Computed values

c-boron nitride, defect pair of an interstitial H atom and a vacant B site (H_i–Vac_B), -1 charge state, S = 1/2, symmetry close to Cs by PBEsol on HSE06 geometries → sum of B atomic spin populations 0.02 electrons, sum of H atomic spin populations 0.02 electrons, sum of N atomic spin populations 0.96 electrons